| formula | space group | system | method | remark | ω<sub>max</sub>(Γ) [cm⁻¹] |
|---|---|---|---|---|---|
| half-Heusler HfNiSi | - | -2.25% biaxial strain parallel to (001) | GGA-PBE | without LO-TO splitting | 326 |
| rhombohedral AgIn<sub>3</sub>O<sub>2</sub> | R-3m | - | MACE-MPA-0 (machine-learned potential) | without LO-TO splitting | 465 |